formula	space group	theory	computed band gap energy Eg of the photodiode material [eV]
MgAl2S4	R-3m	HSE06, without spin-orbit coupling	2.98
Sr2LaAlGe2O9	C2/c	HSE06, with r2SCAN's spin-orbit correction	5.22